Calculated properties

| Compound | System | Method | Remark | Result |
|---|---|---|---|---|
| clean copper (100) surface | ordered monolayer of the alkyne C10H18 (R-C≡CH → RCC* + ½ H2, R = octyl), 4.51 molecules per square nanometre, with 2 in the computational cell | BEEF-vdW on rev-vdW-DF2 geometries | not checked against measurements | SAM formation energy per molecule vs the unfunctionalized surface and gas-phase precursor (negative if exothermic) -0.98 eV; work function of the surface without the monolayer 4.73 eV |
| a-SiO₂ with OH coverage of 4.1 nm⁻² | In atom (in CH3In; bonded to C, and to 2 O of the surface) of the adsorbed product of the step O-H* + O-InMe2* → (O)2InMe* + CH4 (earlier: InMe3 binds at O-H and loses Me as CH4), surface concentration Γ = 0.69 nm⁻² | HSE06 ΔSCF on r2SCAN+rVV10 geometries | not checked against measurements; one small patch, and a learned potential made the glass; the surface is metastable, as it has a lower form; the product may have lower forms | In 3d5/2 core-level shift vs. In bonded to 3 C in gas-phase TMIn 1.35 eV |